{"formula": "Ga4Mg3Ge2", "sg": "P-62m, no. 189", "xc": "r2SCAN meta-GGA", "mean Bader charge (Mg) [e]": 1.57, "mean Bader charge (Ga) [e]": -0.36, "mean Bader charge (Ge) [e]": -1.64}
{"formula": "GaZn2SiAs4", "sg": "I-42m, no. 121", "xc": "r2SCAN meta-GGA", "quadrupole coupling size (As) [MHz]": 66.8, "highest NQR line (As) [MHz]": 33.4}
{"formula": "Mn2CoRhAs2", "sg": "Pm", "xc": "r2SCAN meta-GGA", "states at the Fermi level per eV per atom of its element (Mn 3d)": 0.42, "states at the Fermi level per eV per atom of its element (Co 3d)": 0.70, "states at the Fermi level per eV per atom of its element (Rh 4d)": 0.52, "states at the Fermi level per eV per atom of its element (As 4s)": 0.023, "states at the Fermi level per eV per atom of its element (As 4p)": 0.23}
{"formula": "Ag2PdO2", "sg": "Immm", "xc": "GW (G0W0 from HSE06)", "calculated band gap [eV]": 1.32}